First-principles data

Crystal	Space group	Case	Functional	Remark	Result
PbCdBr2I2	C2/m	neutral Br-on-I antisite, 36-atom cell, from the pure elements	HSE06+D3(BJ)	doubtful: it includes the strain energy of another functional's geometry	formation energy E_f -0.19 eV
Sr2MgPoO6	C2/m	neutral Po-on-Sr antisite defect, 30-atom cell, μ_i = μ_i(pure element)	OFR2	doubtful: it includes the strain energy of another functional's geometry	formation energy E_f 4.92 eV
ordered Mn2Ga0.5Al0.5	-	(100) surface slab, ~8 Å thick ({110} of the parent tetragonal lattice), outermost Al replaced by Si	HSE	-	calculated electronic band gap 0.00 eV
Sc3GeTe2	C2/c	substitutional Ni on the Ge site, 1 out of 6	GGA-PBEsol	doubtful	ΔE_sub 2.03 eV
In2Al2As3Sb	P3m1	S substituting for Sb, 1 in 4	GGA-PBEsol	-	calculated energy separation between the highest filled and lowest empty states 0.000 eV
ordered CsRu2As1.5P0.5	Amm2	-	r²SCAN	-	ρ 6.352 g/cm³; average nearest-neighbour interatomic distance 2.601 Å; cell length a 5.802 Å; lattice parameter b 5.801 Å; lattice constant c 14.38 Å; average bond length from As to its 4 closest atoms 2.416 Å
PdCrO4	Cmmm	-	r²SCAN	-	N(E) within ~0.2 eV of E_F 0.390 states/eV per atom; spin polarization near E_F 94.26 %; maximum local spin moment 2.137 Bohr magnetons
ordered Mg0.125Cd0.875O	P3m1	substitutional Au on the Cd site (site 2 of 3), 1 out of 21	GGA-PBEsol	doubtful: the moment doesn't fit the electron count, so bands are partly filled on this k-mesh	M_tot per cell 0.752 Bohr magnetons; maximum local spin moment 0.232 Bohr magnetons
ZrTa5Al2C4	P-3m1	substitutional Ti on the Ta site (site 3 of 3), 1 out of 20	GGA-PBEsol	-	ΔE_sub -0.76 eV
Y3PtIn3Sn2	P-62m	(10-10) surface, 19.5 Å film	GGA-PBEsol	-	E_surf 0.78 J/m2
Ni2CuAuTe8	C2/m	-	GGA-PBEsol	-	N(E) within ~0.4 eV of E_F 0.566 states/eV per atom; energy of mixing ΔE_mix (reference states: NiAuTe4 and NiCuTe4, both in space group P2/m) 1.519 meV atom⁻¹
Au4Ag	C2/m	-	SevenNet-l3i5 (machine-learned potential)	doubtful	softest optical mode frequency at q = 0 (negative if unstable) 59.78 1/cm